First-principles data

Crystal & Space group & Method & Remark & Heat of formation [eV atom⁻¹] \\
\hline
TaTe$_{2}$H & R3m & MACE-MPA-0+D3(BJ) (machine-learned potential) & - & -0.44 \\
LaNiZnAl & R3m & PET-OMat-S (machine-learned potential) & - & -0.43 \\
GaInPAs & P3m1 & LDA & - & -0.26 \\
PtPd6Au & Fm-3m & r²SCAN & - & -0.04 \\
Zr3Sc3Ru2Rh4 & I4/mmm & TM & - & -0.81 \\
AsBrCd$_{2}$ & I$\bar{4}$2d, No. 122 & PET-OMAD-S (machine-learned potential) & - & -0.36 \\
ReTiSSe$_{3}$ & P3m1 & MACE-MPA-0 (machine-learned potential) & doubtful: it includes the strain energy of another functional's geometry & -0.58 \\
AlScTe$_{3}$ & P2$_{1}$/m & r²SCAN & - & -0.93 \\
AlAuNb & P6$_{3}$/mmc & MS2 & - & -0.35 \\
RbKSe & P4/nmm & AM05 & - & -1.18 \\
Pt$_{2}$MoWTa$_{4}$ & Amm2 & AM05 & doubtful: it includes the strain energy of another functional's geometry & -0.30 \\
Cr$_{2}$Ti & Fd-3m & OFR2 & - & -0.09 \\
HfNa$_{2}$F$_{6}$ & P-62m & PET-MAD-S 1.6 (machine-learned potential) & - & -3.66 \\
Pd$_{2}$VCd & P4/mmm & GGA-PBEsol & - & -0.29 \\
Sn$_{7}$Pd$_{5}$ & I4mm & r2SCAN+SOC & doubtful: it includes the strain energy of another functional's geometry & -0.37 \\
PbMnO$_{3}$ & R-3 & SCAN & doubtful: it includes the strain energy of another functional's geometry & -1.83 \\
SnZnCd & P6$_{3}$mc & PET-MAD-S 1.6 (machine-learned potential) & - & 0.11 \\
LiKSO$_{4}$ & F-43m & GGA-PBEsol & - & -1.95 \\
ZnMg$_{5}$O$_{6}$ & P-6m2 & r²SCAN & - & -2.75 \\
MgAu$_{2}$SiTe$_{4}$ & I-4 & r²SCAN & - & -0.27 \\
c-Hf$_{3}$N$_{4}$ & - & MS1 & - & -1.61 \\
Tl2SnTe & I-42d & GAM & - & 0.06 \\
Bi$_{2}$Ca$_{2}$Ba$_{3}$O$_{2}$ & P-4m2 & r2SCAN+D3(BJ) & doubtful: it includes the strain energy of another functional's geometry & -1.89 \\
BeGeSb$_{2}$ & I-42d & r²SCAN & - & 0.01 \\